r²SCAN+D3(BJ)-ATM predicts that an In_Si center in MgSiO3 post-perovskite (Cmcm, no. 63) (1/12 substitution) has a total spin moment ms of the cell of 0.968 Bohr magnetons and a largest local magnetic moment (spin contribution) of 0.050 Bohr magnetons.
MACE-MPA-0 (machine-learned potential) gives a V_Ir^× center in Ba2IrO4 (I4/mmm, no. 139) (pure-element reservoirs, 35-atom supercell) a defect formation energy of 0.29 eV.